DFT results

According to HSE03, the (11$\bar{2}$0) surface of Ag$_{6}$TeO$_{6}$ (silver orthotellurate) (R$\bar{3}$) (10.3 Å thick film) has an electron affinity (EA) of 4.5 eV.